Compound	Symmetry	Functional	Remark	Enthalpy of mixing ΔH_mix from the P63/m end members BaMo3Se3 and BaW3Se3 [meV/atom]
Ba2MoW5Se6	Pm	vdW-DF-cx	doubtful: it includes the strain energy of another functional's geometry	-0.912
BaMoW2Se3	P21/m	LDA	doubtful: it includes the strain energy of another functional's geometry	-1.868